Simulation summary

Task: estimate the LAK on r2SCAN geometries result for an O atom (bonded to 2 Ga and 1 Zn; 3.04 Å from the defect) at interstitial H (charge +1; as a hydroxyl; nearest metals Ga at 2.3 Å, Ga at 2.4 Å, In at 2.6 Å, Ga at 3.0 Å and Ga at 3.0 Å) in melt-quenched amorphous InGaZnO₄ (quench rate 3 K/ps) (remark: such values missed their lab check; a learned potential made the glass).
Answer: ¹⁷O C_Q 4.97 MHz